Computed values

r2SCAN run on Pt2Al3 (space group No. 164) finished: computed energy band gap = 0.00 eV
SCAN run on RuSn2 (space group No. 140) finished: density of electronic states g(E) within roughly 0.4 eV on either side of the Fermi level = 0.641 states/eV per atom